Calculated properties

Si(SiH3)F2-SiH3 + HF + AcOH (aqueous Si–Si cleavage, Si cluster model), 3 further explicit waters, etchant at 1 mol/L, its parts already together, associative path by ωB97M-V/C-PCM//B3LYP-D4 (remark: this method missed its lab check; no saddle was found, so a constrained structure stands in for it) → G(TS2) − G(separated reactants) for the Si–Si bond-breaking step at 25 °C 92.9 kJ/mol
gas-phase reaction Ni(Me-amd)2 → Ni(CH3NCNCH3)(Me-amd) + CH3, Me-amd: N,N'-dimethylacetamidinate by r2SCAN+rVV10//PBE0-D3(BJ) (remark: not checked against measurements) → molar reaction enthalpy at 298 K 308.6 kJ/mol
α-cristobalite SiO2(101) with 4.9 single silanols per nm², C atom (in C6H19N3Sb; bonded to 3 H and N; C-N 1.45 Å; one of 4 alike) of reacted Sb(NMe2)3 (turned into C6H19N3Sb (with H from the slab, on O)), coverage 0.61 per nm² by r2SCAN on r2SCAN+rVV10 geometries (remark: other products may be lower) → C Bader charge (ground state) 0.45 e, spread of the C 1s initial-state shifts across like atoms (highest minus lowest) 0.14 eV
bare TiN(100), C atom (bonded to 3 H and N; one of 2 alike) of intact adsorbed SiMe3(NMe2), coverage 0.86 per nm² by r2SCAN on r2SCAN+rVV10 geometries (remark: the hole is probably overscreened in this small cell) → final-state Bader charge of C, including the core-hole charge -0.84 e, ΔN_Bader of the adsorbate (core-hole state minus ground state, overestimates charge transfer) 0.57
H interstitial in amorphous In-Ga-Zn-O (In:Ga:Zn = 2:3:1), mean over sites by DD-PBE0 + transition-state theory with r2SCAN prefactors (remark: a learned potential made the glass; not checked against measurements; only 13 of 32 sites gave a value; in r2SCAN it would probably ionise first at some sites; a larger cell would probably lower r2SCAN's barrier at some sites) → log10(k/s⁻¹) for the lowest-barrier M–H → hydroxyl conversion at 100 °C, q = -1 -1.6, log10(k/s⁻¹) for the lowest-barrier M–H → hydroxyl conversion at 250 °C, q = -1 2.7, log10(k/s⁻¹) for the lowest-barrier M–H → hydroxyl conversion at 400 °C, q = -1 5.1
the gas-phase ion-pair formation e⁻ + Sn(O)Me2 → SnMe2⁺ + O⁻ + e⁻ by PBE0-D3(BJ)//ωB97X-D3(BJ) (remark: not checked against measurements) → thermodynamic threshold energy at 0 K 9.74 eV
MoOI adsorbed on the (110) facet of tetragonal-phase MoSi2 terminated by molybdenum and silicon by detailed balance with unit sticking on RPBE//rev-vdW-DF2 (remark: the same calculation in rev-vdW-DF2 missed its lab check on binding energies) → desorption rate constant at 200 °C, log10(k/s⁻¹) -25.2, desorption rate constant at 300 °C, log10(k/s⁻¹) -17.5, desorption rate constant at 400 °C, log10(k/s⁻¹) -12.2
F/O/Ru(0001) coadsorption system (23.8 F/nm² added to 1/4 ML of hcp-site O in a 2×2 pattern), 1.01 nm² cell by RPBE//r2SCAN+rVV10 (remark: a rebuilt layer, which a real surface needn't reach; r2SCAN+rVV10 missed its lab check on level shifts) → Φ 7.26 eV, change in work function from the unmodified surface 2.26 eV
ruthenium monoaluminide (RuAl) in Pm-3m, Mo at the Al position by DFT (r2SCAN) → QTAIM atomic charge q(Mo) 0.90 e, magnetic moment on the Mo atom 0.0 μ_B, relaxation volume ΔV_rel 3.2 Å³, shortest Mo-Ru interatomic distance 2.59 Å, shortest Mo-Al interatomic distance 3.00 Å
bare WC(0001), ending in W, MoCl5 adsorbed, 0.88 nm² cell by RPBE//r2SCAN+rVV10 (remark: not checked against measurements; a lower, reacted state exists; the adsorbed molecule has a nearly broken bond) → energy change on adsorption of the intact molecule (negative if bound) -3.70 eV
gas-phase dissociative ionization e⁻ + Si(CH2SiMe3)Cl3 → SiCl3⁺ + CH2SiMe3 + 2 e⁻ by r2SCAN-D4//ωB97X-D3(BJ) (remark: not checked against measurements) → thermodynamic threshold energy at 0 K 11.69 eV
reaction GeCl3(NH2)(g) + e⁻ → GeCl3⁻(g) + NH2⁺(g) + e⁻ by r2SCAN-D4//ωB97X-D3(BJ) (remark: not checked against measurements) → thermodynamic threshold energy at 0 K 10.65 eV